Calculated properties

CCSD(T)//ωB97X-D3(BJ) gives the gas-phase dissociative electron attachment e⁻ + Ru(allyl)I(CO) → Ru(allyl)(CO) + I⁻ (remark: not checked against measurements; some of this molecule's thresholds have a large triples correction) a thermochemical threshold energy at 0 K of 0.08 eV. B2GP-PLYP-D3(BJ)//ωB97X-D3(BJ) gives the gas-phase dissociative ionization e⁻ + Ti(NMe2)2(OH)2 → Ti(NMe2)(OH)2 + NMe2⁺ (rearranged) + 2 e⁻ (remark: not checked against measurements) a thermochemical threshold energy at 0 K of 8.98 eV. CCSD(T)//ωB97X-D3(BJ) predicts that the gas-phase dissociative electron attachment e⁻ + Te(NH2)(NHtBu) → Te(NH2)⁻ + NHtBu (remark: not checked against measurements) has a thermochemical threshold energy at 0 K of 0.59 eV. CCSD(T)//ωB97X-D3(BJ) predicts that the gas-phase dissociative electron attachment e⁻ + Ta(OMe)3 → Ta(OMe)2⁻ + OCH3 (remark: not checked against measurements; a ground state's spin is unsure) has a thermochemical threshold energy at 0 K of 4.50 eV. B2GP-PLYP-D3(BJ)//ωB97X-D3(BJ) predicts that the gas-phase ion-pair formation e⁻ + Pt(OH)(dmap) → Pt(OH)⁻ + dmap⁺ (rearranged) + e⁻ (dmap: 1-dimethylamino-2-propoxo) (remark: not checked against measurements) has a thermochemical threshold energy at 0 K of 6.65 eV. PBE0-D3(BJ)//ωB97X-D3(BJ) predicts that the gas-phase ion-pair formation e⁻ + WCl5(thf) → WCl5⁻ + THF⁺ + e⁻ (thf: tetrahydrofuran) (remark: not checked against measurements) has a thermochemical threshold energy at 0 K of 6.78 eV. B2GP-PLYP-D3(BJ)//ωB97X-D3(BJ) gives the gas-phase dissociative ionization e⁻ + YCp2H → YCp2⁺ + H + 2 e⁻ (remark: not checked against measurements) a thermochemical threshold energy at 0 K of 7.85 eV. ωB97M-V//ωB97X-D3(BJ) predicts that the gas-phase ion-pair formation e⁻ + PtMe3(NH2) → PtMe2(NH2)⁺ + CH3⁻ + e⁻ (remark: not checked against measurements) has a thermochemical threshold energy at 0 K of 9.29 eV. ωB97M-V//ωB97X-D3(BJ) gives the gas-phase dissociative ionization e⁻ + ZrH(iPr)3 → Zr(iPr)3⁺ (rearranged) + H + 2 e⁻ (remark: not checked against measurements) a thermochemical threshold energy at 0 K of 8.08 eV. B2GP-PLYP-D3(BJ)//ωB97X-D3(BJ) predicts that the gas-phase ion-pair formation e⁻ + SiF2(NMe2) → SiF2⁻ + NMe2⁺ (rearranged) + e⁻ (remark: not checked against measurements) has a thermochemical threshold energy at 0 K of 7.57 eV. r2SCAN-D4//ωB97X-D3(BJ) gives the gas-phase dissociative ionization e⁻ + Se(tBu)2 → Se(tBu) + tBu⁺ + 2 e⁻ (remark: not checked against measurements) a thermochemical threshold energy at 0 K of 8.88 eV. B2GP-PLYP-D3(BJ)//ωB97X-D3(BJ) predicts that the gas-phase dissociative ionization e⁻ + SiCl2(SMe) → SiCl2 + SMe⁺ (rearranged) + 2 e⁻ (remark: not checked against measurements) has a thermochemical threshold energy at 0 K of 9.86 eV. r2SCAN-D4//ωB97X-D3(BJ) gives Se(NiPr<sub>2</sub>)⁺ formation from gas-phase SeCl(NiPr<sub>2</sub>) (e⁻ + SeCl(NiPr<sub>2</sub>) → Se(NiPr<sub>2</sub>)⁺ + Cl + 2e⁻) (remark: not checked against measurements) a thermochemical threshold energy at 0 K of 9.83 eV. PBE0-D3(BJ)//ωB97X-D3(BJ) gives the gas-phase dissociative ionization e⁻ + W(O)Et4 → W(O)Et3 + C2H5⁺ + 2 e⁻ (remark: not checked against measurements) a thermochemical threshold energy at 0 K of 9.89 eV. PBE0-D3(BJ)//ωB97X-D3(BJ) gives the gas-phase dissociative electron attachment e⁻ + PCl<sub>2</sub>(hmds) → PCl<sub>2</sub> + hmds⁻ (hmds: bis(trimethylsilyl)amido) (remark: not checked against measurements) a thermochemical threshold energy at 0 K of 1.11 eV. B2GP-PLYP-D3(BJ)//ωB97X-D3(BJ) gives the gas-phase dissociative ionization e⁻ + Se(NH2)(NEt2) → Se(NH2) + NEt2⁺ (rearranged) + 2 e⁻ (remark: not checked against measurements) a thermochemical threshold energy at 0 K of 6.99 eV. r2SCAN-D4//ωB97X-D3(BJ) gives the gas-phase dissociative ionization e⁻ + Ti(OMe)4(OMe2) → Ti(OMe)3(OMe2) + OCH3⁺ (rearranged) + 2 e⁻ (remark: not checked against measurements) a thermochemical threshold energy at 0 K of 11.55 eV. B2GP-PLYP-D3(BJ)//ωB97X-D3(BJ) predicts that the gas-phase dissociative ionization e⁻ + Mg(OH)(Me-amd) → Mg(Me-amd)⁺ + OH + 2 e⁻ (Me-amd: N,N'-dimethylacetamidinato) (remark: not checked against measurements) has a thermochemical threshold energy at 0 K of 10.67 eV. PBE0-D3(BJ)//ωB97X-D3(BJ) predicts that the gas-phase dissociative electron attachment e⁻ + NbCl5(OMe2) → NbCl4(OMe2) + Cl⁻ (remark: not checked against measurements) has a thermochemical threshold energy at 0 K of -0.68 eV. CCSD(T)//ωB97X-D3(BJ) gives the gas-phase dissociative electron attachment e⁻ + Ti(NH2)3(NMe2) → Ti(NH2)3⁻ + NMe2 (remark: not checked against measurements; a ground state's spin is unsure) a thermochemical threshold energy at 0 K of 3.53 eV. CCSD(T)//ωB97X-D3(BJ) predicts that the gas-phase dissociative ionization e⁻ + BMe2(CH2SiMe3) → BMe2 + CH2SiMe3⁺ (rearranged) + 2 e⁻ (remark: not checked against measurements) has a thermochemical threshold energy at 0 K of 11.03 eV. ωB97M-V//ωB97X-D3(BJ) predicts that the gas-phase ion-pair formation e⁻ + CrCpF → CrF⁺ + Cp⁻ + e⁻ (remark: not checked against measurements) has a thermochemical threshold energy at 0 K of 9.41 eV. B2GP-PLYP-D3(BJ)//ωB97X-D3(BJ) gives the gas-phase dissociative electron attachment e⁻ + VPhCl3 → VCl3 + Ph⁻ (remark: not checked against measurements) a thermochemical threshold energy at 0 K of 1.51 eV. r2SCAN-D4//ωB97X-D3(BJ) gives the gas-phase dissociative ionization e⁻ + CrO2(NMe2)2 → CrO2(NMe2) + NMe2⁺ (rearranged) + 2 e⁻ (remark: not checked against measurements; the double hybrid and the other functionals disagree) a thermochemical threshold energy at 0 K of 8.56 eV. ωB97M-V//ωB97X-D3(BJ) gives the gas-phase dissociative electron attachment e⁻ + InMe3(C2H4) → InMe2(C2H4)⁻ (as loosely held pieces) + CH3 (remark: not checked against measurements) a thermochemical threshold energy at 0 K of 1.69 eV. B2GP-PLYP-D3(BJ)//ωB97X-D3(BJ) predicts that the gas-phase ion-pair formation e⁻ + SbCl2(NHtBu) → SbCl(NHtBu)⁺ + Cl⁻ + e⁻ (remark: not checked against measurements) has a thermochemical threshold energy at 0 K of 6.63 eV. r2SCAN-D4//ωB97X-D3(BJ) predicts that the gas-phase dissociative ionization e⁻ + Y(NH2)(NMe2)2 → Y(NMe2)2⁺ + NH2 + 2 e⁻ (remark: not checked against measurements) has a thermochemical threshold energy at 0 K of 9.06 eV. CCSD(T)//ωB97X-D3(BJ) predicts that F atom elimination upon electron attachment to isolated ZrF<sub>4</sub>(AsH<sub>3</sub>) yielding ZrF<sub>3</sub>(AsH<sub>3</sub>)⁻ as fragments held weakly together (remark: not checked against measurements) has a thermochemical threshold energy at 0 K of 5.79 eV. B2GP-PLYP-D3(BJ)//ωB97X-D3(BJ) predicts that the gas-phase ion-pair formation e⁻ + Nb(O)HEt2 → NbHEt2⁺ + O⁻ + e⁻ (remark: not checked against measurements) has a thermochemical threshold energy at 0 K of 12.84 eV. CCSD(T)//ωB97X-D3(BJ) predicts that the gas-phase dissociative ionization e⁻ + CrCpF → CrCp + F⁺ + 2 e⁻ (remark: not checked against measurements) has a thermochemical threshold energy at 0 K of 23.16 eV. B2GP-PLYP-D3(BJ)//ωB97X-D3(BJ) predicts that the gas-phase dissociative electron attachment e⁻ + P(NEt2)2(OH) → P(NEt2)2⁻ + OH (remark: not checked against measurements) has a thermochemical threshold energy at 0 K of 3.56 eV. ωB97M-V//ωB97X-D3(BJ) gives the gas-phase dissociative ionization e⁻ + Mo(C2Me2)(CO)5 → Mo(CO)5 + MeC≡CMe⁺ + 2 e⁻ (C2Me2: 2-butyne) (remark: not checked against measurements) a thermochemical threshold energy at 0 K of 10.31 eV.